Q: What does HSE06 (partly with r2SCAN force constants) + T-matrix and Boltzmann transport give for Sb on the Si site (SbSi) in 4H-SiC (4H polytype, Si(h) site, q = +1, no phonon-carrier scattering, defect concentration 1×10²⁰ cm⁻³) (remark: the same calculation in r2SCAN missed its lab check on dopants that give free carriers; the defect's scattering is probably a little low; from a small supercell, whose images affect the defect strongly)?
A: The lattice thermal conductivity at 300 K (perpendicular to c) is 182 W/(m K) and the lattice thermal conductivity at 300 K (along c) is 159 W/(m K).

Task: estimate the PBEsol (partly with r2SCAN force constants) + T-matrix and Boltzmann transport result for P on O's site in alpha-Al2O3 (space group R-3c) (charge -1, no free-carrier scattering, 1e20 defects/cm³, averaged over directions) (remark: the same calculation in r2SCAN missed its lab check on dopants that give free carriers).
Answer: lattice thermal conductivity at 300 K (with only the defect's mass change) 35.5 W/(m K)

Q: What does r2SCAN + T-matrix and Boltzmann transport give for B on the Ga site (BGa) in GaN (charge state 0, defect concentration 1×10²⁰ cm⁻³, orientational average) (remark: this method missed its lab check)?
A: The lattice thermal conductivity at 300 K (with only the defect's mass change) is 165 W/(m K) and the lattice thermal conductivity at 300 K (with only the defect's force-constant change) is 174 W/(m K).

Task: estimate the HSE06 (partly with r2SCAN force constants) + T-matrix and Boltzmann transport result for Zn on the In site (ZnIn) in InAs (q = -1, n_def = 1 × 10²⁰ cm⁻³, no scattering by free carriers) (remark: the same calculation in r2SCAN missed its lab check on dopants that give free carriers; the defect's scattering is probably a little low; the change in the bonds probably reaches beyond the atoms calculated).
Answer: lattice thermal conductivity at 300 K (free paths limited by boundaries to 20 nm) 3.26 W/(m K), lattice thermal conductivity at 300 K (free paths limited by boundaries to 100 nm) 7.29 W/(m K) and lattice thermal conductivity at 300 K (free paths limited by boundaries to 1000 nm) 15.3 W/(m K)

Task: estimate the PBEsol (partly with r2SCAN force constants) + T-matrix and Boltzmann transport result for O at a substitutional site (OC) in cubic diamond (C) (q = -1, 1 unpaired spin, defect density 1e20 cm⁻³, without phonon-carrier scattering) (remark: the same calculation in r2SCAN missed its lab check on dopants that give free carriers; leaves out scattering by the defect's spin or reorientation; rough, as its spin state depends on the k-points).
Answer: lattice thermal conductivity at 300 K (free paths limited by boundaries to 20 nm) 63.0 W/(m K), lattice thermal conductivity at 300 K (free paths limited by boundaries to 100 nm) 162 W/(m K) and lattice thermal conductivity at 300 K (free paths limited by boundaries to 1000 nm) 311 W/(m K)

Task: estimate the HSE06 (partly with r2SCAN force constants) + T-matrix and Boltzmann transport result for Ti on the In site (TiIn) in InP (q = +1, n_def = 1 × 10²⁰ cm⁻³, no scattering by free carriers) (remark: the same calculation in r2SCAN missed its lab check on dopants that give free carriers; the defect's scattering is probably a little low).
Answer: lattice thermal conductivity at 300 K (free paths limited by boundaries to 20 nm) 3.87 W/(m K), lattice thermal conductivity at 300 K (free paths limited by boundaries to 100 nm) 8.62 W/(m K) and lattice thermal conductivity at 300 K (free paths limited by boundaries to 1000 nm) 17.5 W/(m K)

Task: estimate the PBEsol (partly with r2SCAN force constants) + T-matrix and Boltzmann transport result for N on the O site (NO) in bixbyite In₂O₃ (space group Ia-3) (q = +3, spin moment 2 μB, N relaxed off-site, defect density 1e20 cm⁻³, without phonon-carrier scattering) (remark: the same calculation in r2SCAN missed its lab check on dopants that give free carriers; the defect's scattering is probably a little low; leaves out scattering by the defect's spin or reorientation; rough, as an atom is too loosely held to be harmonic).
Answer: lattice thermal conductivity at 300 K (free paths limited by boundaries to 20 nm) 2.92 W/(m K), lattice thermal conductivity at 300 K (free paths limited by boundaries to 100 nm) 4.09 W/(m K) and lattice thermal conductivity at 300 K (free paths limited by boundaries to 1000 nm) 5.76 W/(m K)

Q: What does r2SCAN + T-matrix and Boltzmann transport give for Mn on the Al site (MnAl) in AlN (charge state -1, 5 unpaired electrons, free-carrier scattering neglected, defect concentration 1 × 10²⁰ cm⁻³) (remark: this method missed its lab check on dopants that give free carriers; the defect's scattering is probably a little low; leaves out scattering by the defect's spin or reorientation)?
A: The lattice thermal conductivity at 300 K (perpendicular to c) is 173 W/(m K) and the lattice thermal conductivity at 300 K (along c) is 166 W/(m K).

Task: estimate the PBEsol (partly with r2SCAN force constants) + T-matrix and Boltzmann transport result for Nb on the Ga site (NbGa) in ZnInGaO₄ (space group R3m) (ordered host, defect charge +2, defect density 1E20/cm³, carrier scattering of phonons omitted, direction-averaged) (remark: the same calculation in r2SCAN missed its lab check on dopants that give free carriers; the real, disordered material conducts heat much less well).
Answer: lattice thermal conductivity at 300 K (with only the defect's mass change) 23.0 W/(m K)

Task: estimate the r2SCAN + T-matrix and Boltzmann transport result for Si on the As site (SiAs) in GaAs (q = -1, n_def = 1 × 10²⁰ cm⁻³, no scattering by free carriers) (remark: this method missed its lab check on dopants that give free carriers; the defect's scattering is probably a little low).
Answer: lattice thermal conductivity at 300 K (free paths limited by boundaries to 20 nm) 6.56 W/(m K), lattice thermal conductivity at 300 K (free paths limited by boundaries to 100 nm) 14.2 W/(m K) and lattice thermal conductivity at 300 K (free paths limited by boundaries to 1000 nm) 26.2 W/(m K)

Q: What does r2SCAN + T-matrix and Boltzmann transport give for an interstitial Zn atom (Znᵢ) in Si (charge q = 0, n_def = 1×10²⁰ cm⁻³) (remark: this method missed its lab check)?
A: The lattice thermal conductivity at 300 K (with only the defect's force-constant change, as if it had no mass) is 125 W/(m K).